First-principles data

compound  space group  functional  m$_{e}$*[001] [m₀]  electron effective mass along the a axis [m₀]  m$_{e}$*[010] [m₀]
Ra$_{2}$Sc$_{2}$O$_{5}$  Pbam, orthorhombic  DFT (r2SCAN)  0.80  1.4  2.2